r²SCAN+rVV10 gives ordered Mg₀.₅Cd₀.₅Te (space group Pna2₁, orthorhombic) a volume of 34.0 Å³/atom. DFT-r2SCAN gives MgNb₈Ge₄C₆ (space group P2/m, monoclinic) a theoretical band gap of 0.00 eV. DFT-r2SCAN predicts that the (010) surface of ZrGa2Ge (space group Cmcm) has a surface energy of 1.12 J/m2. rev-vdW-DF2 gives BaPb₂As₂ (space group R3̄m, rhombohedral) an exfoliation energy of 25.8 meV/Å².